DFT results

## La11AgNb4O28 [P1, No. 1]
hybrid DFT (HSE06) results
magnetic moment per atom: 0.00 Bohr magnetons per atom

## NaSnP [R3m, No. 160]
r²SCAN+rVV10 results
magnetic moment per atom: 0.00 Bohr magnetons per atom

## LuTa5C6 [C2/m, No. 12]
DFT (r2SCAN) results
magnetic moment per atom: 0.00 Bohr magnetons per atom

## V2O(BO3) [Pnma]
DFT (r2SCAN) results
magnetic moment per atom: 0.00 Bohr magnetons per atom